Calculated properties

## H2O on Ir(111)
rev-vdW-DF2 results
adsorption-induced change in zero-point energy: 0.08 eV
adsorbate net charge from Bader charge analysis: 0.09 e
work-function difference between the surface with and without the adsorbate, one adsorbate per 1.03 nm²: -0.58 eV
highest harmonic vibrational frequency of the adsorbate: 3607 cm-1

## N-Ga3 dangling bond near the polar Al0.25Ga0.75N/Si3N4 interfaces, 0.9 Å into the Al0.25Ga0.75N from interface 2, the N face, (000-1), of Al0.25Ga0.75N against Si3N4, total charge 0, reaction: N-H + H′2 → N-H′ + HH′
RPBE results
remark: one path at one site in one model; an end point may not be fully relaxed; not checked against measurements
initial-state energy E_IS referenced to the isolated neutral passivated dangling bond and H2(g): 1.22 eV

## V_O near the interface of SiO2 on Si0.5Ge0.5(001), Si0.5Ge0.5 lattice-matched in plane to Si, interface 2, depth 0.7 Å into a-SiO2, 2 silicon neighbors
TASK results
remark: one site in one model; one charge is only metastable; includes a wider rearrangement of the stack; the carrier is trapped on other atoms nearby; not converged with the cell's size; the same calculation in HSE06 missed its lab check
ε(0/-2) − E_VBM, Si0.5Ge0.5: 1.65 eV
ε(-1/-2) − E_VBM, Si0.5Ge0.5: 0.89 eV

## reaction Ru(EtCp)(dmpd)* → Ru(CH3C(CH)CHC(CH2)CH3)(EtCp)* + H* on Ru(0001) precovered with 0.6 dmpd per nm², 1.59 nm² cell, dmpd: 2,4-dimethylpentadienyl
r2SCAN+rVV10//rev-vdW-DF2 results
remark: the same calculation in rev-vdW-DF2 missed its lab check on clean surfaces' barriers; any barrier to entering the layer is left out
transition-state energy relative to the gas-phase reactant: -1.25 eV

## amorphous In-Ga-Zn oxide (In:Ga:Zn = 2:1:1), O atom (bonded to 2 In and 1 Ga at 1.96 to 2.11 Å), defect-free, quenched sample 4
HSE06 on r2SCAN geometries results
remark: such values missed their lab check; a learned potential made the glass; the sign means little, as η is near 1
nuclear quadrupole coupling constant C_Q of ¹⁷O: -3.56 MHz

## monoclinic ScRe2O6 (P2_1/c), r2SCAN-relaxed structure, b < c < a
HSE06 + Boltzmann transport with a constant mean free path results
remark: the same calculation in r2SCAN missed its lab check; so anisotropic that a polycrystal's value can lie far from the mean; numerically unsure, as it hardly conducts in one direction
295 K Hall concentration (unsigned, from the mean Hall coefficient): 1.39 ×10²² cm⁻³

## H_i in amorphous InGaZnO4, sample-averaged, Fermi level at the conduction band minimum (n-type limit), ½H2 reference
hybrid DFT (HSE06) results
remark: a learned potential made the glass; the activation energy is too high, to judge by measurements
formation plus migration energy for long-range diffusion, from the lowest-energy site, charge state +1: 0.33 eV

## gaseous SiBr2, name: dibromosilylene
ωB97M-V//ωB97X-D3(BJ) results
ionisation energy (vertical): 9.67 eV
adiabatic ionisation potential (AIP): 9.28 eV

## α-quartz SiO2 (P3221), P on Si's site next to a vacancy of Si, charge -3, C1 symmetry
RPBE at r2SCAN's lattice results
remark: further local modes may be missing
minimum P-O bond distance at the defect site: 1.465 Å

## MnOBr2⁺(g) dissociating from its rearranged geometry to MnOBr(g) and Br⁺(g)
ωB97M-V//ωB97X-D3(BJ) results
remark: not checked against measurements; spin-contaminated
ΔE_diss(0 K): 4.04 eV

## SiO2 glass with six Si atoms per OH group (represented by Si36O75H6), one CO molecule, bottleneck of one cell, ring = 6 Si + 6 O, d(bottleneck center–nearest atom) = 1.93 Å in the unperturbed host, guest–host d_min = 2.47 Å for C···O
rev-vdW-DF2 on r2SCAN+rVV10 geometries results
remark: not checked against measurements; the glass is a bond-switching model
permeation barrier (highest point on the lowest-barrier path through the glass, relative to the free gas): 1.39 eV
diffusion activation energy E_D (maximum along the most favourable pathway through the glass, measured from the most stable site): 1.65 eV

## single Na atom on freestanding 1H-TaS2 monolayer with an S divacancy formed by removing the top and bottom S atoms of one column, as adsorbed
rev-vdW-DF2 results
remark: the same calculation in r2SCAN+rVV10 missed its lab check
perpendicular distance from the mid-plane of the sheet: 2.96 Å

## clean α-Al2O3(0001), intact adsorbed SiH2I2, coverage 0.73 × 10¹⁴ cm⁻²
r2SCAN on r2SCAN+rVV10 geometries results
remark: at best metastable, as a reacted form is lower
change in the vacuum energy level from the adsorbate-free to the adsorbate-covered surface: 0.16 eV

## AlN (wurtzite), Mg content 4.17% and Si content 4.17% of cation sites, zero stress, one Al44Mg2Si2N48 special quasirandom structure (SQS)
r2SCAN+rVV10 results
remark: this method missed its lab check
ion-clamped dielectric constant perpendicular to c: 4.20
electronic contribution-only relative permittivity ε_∞,33, 3 ∥ c: 4.39

## tetragonal (P42/nmc) ZrO2 with Y on 12.5% of the cation sites and Nb on 12.5% of the cation sites, stress-free, one quasi-random Zr24Y4Nb4O64 cell
hybrid DFT (HSE06) results
remark: not checked against measurements
pseudocubic short-axis length: 5.103 Å
intermediate axis length of the pseudocubic unit cell: 5.119 Å
longest pseudocubic axis: 5.200 Å

## zinc blende Si0.5Ge0.5, vacancy–vacancy defect pair (V_Ge–V_Si), an ordered alloy, charge -2, spin 1, about Cs symmetry, nucleus: Ge with 3 Si at 2.41 to 2.42 Å, with the most spin, mean of 2 alike
hybrid DFT (HSE06) results
remark: the isotropic part lacks core polarization
⁷³Ge Fermi contact hyperfine interaction: -103 MHz
anisotropic ⁷³Ge hyperfine coupling constant b (A∥ = a + 2b): -7.00 MHz

## gaseous HfCl4(CO)⁻, doublet, anion of: carbonyltetrachlorohafnium
ωB97X-D3(BJ) results
largest Cl–Hf–Cl bond angle: 160 degrees

## HF-induced Ge–H bond breaking in the SiGe model cluster GeH(SiH3)(OH)–H in water, 3 additional explicit water molecules, 1 M etchant, associative mechanism
ωB97M-V/C-PCM//B3LYP-D4 results
remark: this method missed its lab check; the change with temperature is unreliable; ωB97M-V's barriers for Ge and SiGe are far above those from measured etch rates
log10(k_Eyring/s⁻¹) per bond at 80 °C with 1 mol/L etchant: -8.1

## SiH2Cl* → SiHCl* + H* on the Si-terminated NbSi2(10-12) surface
r2SCAN+rVV10//rev-vdW-DF2 results
remark: not checked against measurements
energy change of the surface reaction, each species adsorbed on its own: -0.41 eV

## free-standing monolayer h-BN with a divacancy, in a periodic sheet of 70 atoms
HSE06-D3(BJ) on r2SCAN+rVV10 geometries results
calculated gap between the filled and empty levels at Γ: 3.51 eV

## gas-phase dissociative ionization e⁻ + Al(iPr) → Al⁺ + iPr + 2 e⁻
ωB97M-V//ωB97X-D3(BJ) results
remark: not checked against measurements
thermochemical onset at 0 K: 8.27 eV

## the gas-phase reaction AlH2(EtCp) → AlH(EtCp) + H
r2SCAN-D4//PBE0-D3(BJ) results
remark: not checked against measurements
enthalpy change for the reaction at 298 K: 319.0 kJ/mol

## third transition state in the aqueous cleavage of the Si-O bond of Si(OH)3-OGe(OH)3 (a cluster model of SiGe's oxide) by HF2⁻, 3 further explicit waters, etchant at 1 mol/L, associative path; at this point: Si-O breaks
ωB97M-V/SMD//B3LYP-D4 results
Wiberg index of the scissile Si–O bond to the leaving group: 0.24
IAO charge on the central Si atom: 1.94 e
IAO partial charge of the leaving oxygen atom: -0.83 e

## one Ag atom on unsupported monolayer h-BN with a di-vacancy defect
RPBE on r2SCAN+rVV10 geometries results
remark: not checked against measurements; leaving the opening costs more
permeation barrier across the sheet, referenced to the landing site: 0.24 eV

## CNH2* dissociation into CNH* and H* on the Si-terminated C49-TiSi2(021) surface (a < c < b)
RPBE//rev-vdW-DF2 results
intrinsic activation energy of the surface step, from the adsorbed reactant: 1.12 eV

## otherwise hydrogen-terminated Si(001) 2x1 surface, reaction SiHCl3(g) → SiCl3* + H* (dissociative adsorption) at neighbouring atoms of two dimers in one row (bare Si and bare Si), lateral cell area of 2.36 nm²
RPBE//r2SCAN+rVV10 results
remark: r2SCAN+rVV10 missed its lab check on barriers
activation barrier relative to the adsorbed state: 0.12 eV
saddle-point energy relative to the separated reactants: 0.31 eV
reverse reaction barrier: 2.17 eV
overall energy barrier (largest rise from any state to a later one): 0.31 eV

## conversion of adsorbed CoHCl and adsorbed hydrogen into adsorbed CoCl and adsorbed H2 on Al/Co-terminated CoAl(110)
RPBE//rev-vdW-DF2 results
remark: this method puts whole depositions too far uphill; the program warned about an electronic state
energy change of the surface reaction, each species adsorbed on its own: 0.86 eV

## Si-H bond oxidation by aqueous peracetic acid (Si cluster model Si(SiH3)(OH)2-H), explicit solvation by 3 extra waters, 1 molar etchant, oxidation in more than one elementary step
B3LYP-D4/C-PCM results
remark: this method missed its lab check
rise in G at 25 °C evaluated between the same two points as the ωB97M-V barrier: 80.5 kJ/mol

## atomic Rh adlayer on Al/Rh-terminated RhAl(110), lateral cell area: 1.01 nm²
rev-vdW-DF2 results
remark: not checked against measurements; lies above a mixture of thinner and denser layers in rev-vdW-DF2
average formation energy per adsorbed species at 4.0 per square nanometre, referred to solid rhodium: 0.86 eV
average formation energy per adsorbed species at 5.9 per square nanometre, referred to solid rhodium: 0.79 eV
average formation energy per adsorbed species at 7.9 per square nanometre, referred to solid rhodium: 0.62 eV
average formation energy per adsorbed species at 9.9 per square nanometre, referred to solid rhodium: 0.53 eV
average formation energy per adsorbed species at 11.9 per square nanometre, referred to solid rhodium: 0.44 eV
average formation energy per adsorbed species at 13.8 per square nanometre, referred to solid rhodium: 0.34 eV

## cubic zinc telluride, interstitial Ni atom (Ni_i)
r2SCAN+rVV10 with HSE06 band edges results
remark: a lower state may be missing; a further charge may be stable
highest stable charge state: 1 e
minimum stable charge q_min: 0.00 e

## reaction CH2(a) → CH(a) + H(a) on RhSi(011) in the MnP structure with Si termination (axes b < a < c)
harmonic transition-state theory on optB88-vdW//rev-vdW-DF2 results
remark: the same calculation in rev-vdW-DF2 missed its lab check on barriers
lg(k_fwd/s⁻¹) at 200 °C: -0.8
lg(k_fwd/s⁻¹) at 300 °C: 1.7
lg(k_fwd/s⁻¹) at 400 °C: 3.4
log10 of the reverse rate constant in s⁻¹ at 300 °C, per site at unit coverages: 7.8

## gas-phase ion-pair formation e⁻ + Zr(allyl)Cl3 → Zr(allyl)Cl2⁺ + Cl⁻ + e⁻
B2GP-PLYP-D3(BJ)//ωB97X-D3(BJ) results
remark: not checked against measurements
thermochemical onset at 0 K: 7.85 eV